GAM run on MoCo₈ (No. 139) (remark: doubtful) finished: electronic density of states near the Fermi level (within about 0.2 eV) = 1.256 states/eV per atom, near-E_F spin polarization = -55.89 %, maximum site-projected spin moment = 1.557 μB
BEEF-vdW run on Cd₆Zn₂SSe₇ (No. 156) finished: heat of formation = -0.63 eV per atom
DFT (PBEsol) run on Pd₂Te (No. 194) finished: softest optical mode frequency at q = 0 (negative if unstable) = 81.12 cm-1
r2SCAN meta-GGA run on MoCu₂Al (No. 123) finished: volume per atom = 13.3 Å3/atom
DFT (PBEsol) run on CaHfIrAl (No. 216) (remark: without LO-TO splitting) finished: highest phonon wavenumber at q = 0 (without LO–TO splitting) = 309 cm-1
N12 run on LaYCdZn (No. 99) finished: softest optical mode frequency at q = 0 (negative if unstable) = 90.85 cm-1
vdW-DF2 run on Cs₂HgSe (No. 225) finished: isotropic Poisson ratio (VRH) = 0.332, polycrystalline longitudinal sound velocity = 2.282 km/s, transverse wave speed c_T in a polycrystalline solid = 1.145 km/s, Θ_D (elastic) = 109.2 K
DFT (PBEsol) run on In₂TiF₆ (No. 12) (remark: without LO-TO splitting) finished: highest phonon wavenumber at q = 0 (without LO–TO splitting) = 574 cm-1
r2SCAN meta-GGA run on WRh₃ (No. 221) finished: crystallographic density D_x = 14.52 g/cm3, average nearest-neighbor distance = 2.711 Å, length of lattice vector a = 3.834 Å, mean bond length between the W site and its 12 nearest neighbours = 2.711 Å
DSH run on Li₂CdThTe₄ (No. 10) finished: calculated minimum direct energy gap = 1.586 eV
HSE06 hybrid DFT run on K₃F₂Br (No. 71), uniaxial strain ε = +3% along [100] (remark: without LO-TO splitting) finished: highest phonon wavenumber at q = 0 (without LO–TO splitting) = 217 cm-1
mBEEF run on CdVPd₂ (No. 123) finished: volume per atom = 15.3 Å3/atom
HSE06+D3(BJ) run on silicon tetrachloride (No. 15), 3 GPa finished: calculated band-gap energy = 7.21 eV
r2SCAN meta-GGA run on cubic perovskite cesium calcium chloride (No. 221) finished: volume per atom = 31.7 Å3/atom
DFT (PBEsol) run on SrCu4P2 (R-3m) finished: softest optical mode frequency at q = 0 (negative if unstable) = 83.90 cm-1
LMBJ run on Li₂MgZnN₂ (No. 160) finished: hole effective mass (harmonic mean over directions) = 0.680 m0
r2SCAN meta-GGA run on RbClF2 (R-3m) (remark: doubtful) finished: hole effective mass (harmonic mean over directions) = 3.909 m0
optB88-vdW run on fluorite-type PtSn2 (Fm-3m), +2% biaxial strain in the (111) plane (remark: without LO-TO splitting) finished: highest phonon wavenumber at q = 0 (without LO–TO splitting) = 129 cm-1
r2SCAN meta-GGA run on SrPbWMoO₈ (No. 82), constrained to the BaSrWMoO₈ lattice finished: softest optical mode frequency at q = 0 (negative if unstable) = 38.56 cm-1
LDA (VWN) run on C15 CaAl₂ finished: electronic density of states near the Fermi level (within about 0.2 eV) = 0.486 states/eV per atom
HISS run on LaAu₂GeSi (No. 107) finished: elastic stiffness c33 = 182.5 GPa, elastic stiffness c44 = 73.62 GPa, isotropic Poisson ratio (VRH) = 0.281, polycrystalline longitudinal sound velocity = 4.245 km/s, transverse wave speed c_T in a polycrystalline solid = 2.341 km/s, Θ_D (elastic) = 286.2 K
PET-MAD-S 1.6 (machine-learned potential) run on Ru₃LiSi₂ (No. 123) (remark: without LO-TO splitting) finished: highest phonon wavenumber at q = 0 (without LO–TO splitting) = 477 cm-1
r2SCAN meta-GGA run on Mg₅SSe₄ (No. 71) finished: K_0 = 69 GPa
MACE-MPA-0 (machine-learned potential) run on BaScGaTe₄ (No. 111) finished: K_0 = 20 GPa
revTPSS run on InAl2PAs2 (Cm) (remark: doubtful: it includes the strain energy of another functional's geometry) finished: heat of formation = -0.38 eV per atom
DFT (PBEsol) run on ZrIn₂Zn (No. 139) finished: K_0 = 92 GPa
PET-OMAD-S (machine-learned potential) run on BeAg₂SnTe₄ (No. 121) finished: Hill-averaged shear modulus G_H = 14.87 GPa, Hill Young's modulus E_H = 40.37 GPa, elastic stiffness c11 = 58.29 GPa, elastic stiffness c12 = 40.40 GPa, elastic stiffness c13 = 41.15 GPa, elastic stiffness c33 = 63.05 GPa
N12-SX run on B4P2AsSb (R3m), at 6 GPa finished: calculated band-gap energy = 0.79 eV
DFT (PBEsol) run on Cs2Ba2BiSb (P-4m2) (remark: doubtful) finished: hole effective mass (harmonic mean over directions) = 0.884 m0
r2SCAN+D4 run on Ga₄Al₂P₃As₃ (No. 115) finished: static dielectric constant = 11.3
WC run on Ba2SrCaO8 (Immm) finished: max. Γ phonon freq. (computed cell) = 913.1 cm-1
HISS run on Zr₂Sn (No. 139) finished: softest optical mode frequency at q = 0 (negative if unstable) = 154.7 cm-1